First-principles data

With r2SCAN+rVV10, we obtain for body-centered cubic W(111) grown on TiTc(111), coincidence cell 3 a W_sep of 8.27 J/m², a shortest interatomic distance across the interface of 2.60 Å and a work function difference (W minus TiTc) of -0.0464 eV.